Q: What does SevenNet-l3i5 (machine-learned potential) give for Ti₂Se (P6₃/mmc)?
A: The frequency of the lowest Γ-point optical mode (negative values denote imaginary frequencies) is 84.86 cm-1.

Task: estimate the r2SCAN result for HfPd₂O₆ (P-31m).
Answer: frequency of the lowest Γ-point optical mode (negative values denote imaginary frequencies) 163.2 cm-1, mean clamped-ion dielectric constant 8.656 and n_avg (long-wavelength limit, mean over directions) 2.942

Q: What does HSE06 give for YInOSe2 (P4/nmm)?
A: The frequency of the lowest Γ-point optical mode (negative values denote imaginary frequencies) is 16.92 cm-1.

Q: What does PET-OMat-S (machine-learned potential) give for Pt2CoIn (P4/mmm)?
A: The frequency of the lowest Γ-point optical mode (negative values denote imaginary frequencies) is 80.06 cm-1.

Task: estimate the HSE06+D3(BJ) result for C₂ClNO (P-1) (at 6 gigapascals).
Answer: frequency of the lowest Γ-point optical mode (negative values denote imaginary frequencies) 105.5 cm-1

Q: What does MACE-MPA-0 (machine-learned potential) give for ZrMn₂O₆ (P-31m) (at 7.5 gigapascals) (remark: not the ground state)?
A: The frequency of the lowest Γ-point optical mode (negative values denote imaginary frequencies) is 165.2 cm-1.

Q: What does r2SCAN+D4 give for CaHOF (R3m)?
A: The frequency of the lowest Γ-point optical mode (negative values denote imaginary frequencies) is 246.3 cm-1, the mean clamped-ion dielectric constant is 2.182, the n_avg (long-wavelength limit, mean over directions) is 1.477 and the extraordinary minus ordinary refractive index is -0.054.

Task: estimate the r2SCAN+D4 result for Na₂CdBr₄ (Cmmm).
Answer: frequency of the lowest Γ-point optical mode (negative values denote imaginary frequencies) 52.56 cm-1, mean clamped-ion dielectric constant 3.037 and n_avg (long-wavelength limit, mean over directions) 1.743

Q: What does LDA give for ScCd₂ (P6/mmm)?
A: The frequency of the lowest Γ-point optical mode (negative values denote imaginary frequencies) is 63.21 cm-1.

Q: What does MACE-MPA-0 (machine-learned potential) give for Hf2Rh6C (Fm-3m)?
A: The frequency of the lowest Γ-point optical mode (negative values denote imaginary frequencies) is 82.66 cm-1.

Q: What does optB88-vdW give for TiNbSe₄ (P2/m) (+2% biaxial strain parallel to (001))?
A: The frequency of the lowest Γ-point optical mode (negative values denote imaginary frequencies) is 88.66 cm-1.

Task: estimate the MACE-MPA-0 (machine-learned potential) result for HfScAu₈Zn₂ (P-1) (at 3 gigapascals).
Answer: frequency of the lowest Γ-point optical mode (negative values denote imaginary frequencies) 42.30 cm-1

Task: estimate the MACE-MPA-0 (machine-learned potential) result for NaBiZr₂O₆ (Imm2).
Answer: frequency of the lowest Γ-point optical mode (negative values denote imaginary frequencies) -46.81 cm-1

Q: What does PBEsol give for AgNiTe2 (R-3m)?
A: The frequency of the lowest Γ-point optical mode (negative values denote imaginary frequencies) is 73.15 cm-1, the phonon contribution to the basal-plane electrical resistivity at 300 K is 17.89 uOhm cm, the phonon contribution to the c-axis resistivity at 300 K is 24.50 uOhm cm, the dimensionless electron–phonon coupling λel-ph is 0.570 and the electron MFP at 300 K is 5.577 nm.

Q: What does r2SCAN give for Al₂Sn₂Se₃S (Fmm2) (uniaxial [010] strain of -3%)?
A: The frequency of the lowest Γ-point optical mode (negative values denote imaginary frequencies) is 48.90 cm-1.

Q: What does PBEsol give for K2PtS2 (Immm) (+3% biaxial strain in the (010) plane, other dimensions held)?
A: The frequency of the lowest Γ-point optical mode (negative values denote imaginary frequencies) is 76.34 cm-1, the mean clamped-ion dielectric constant is 5.591 and the n_avg (long-wavelength limit, mean over directions) is 2.365.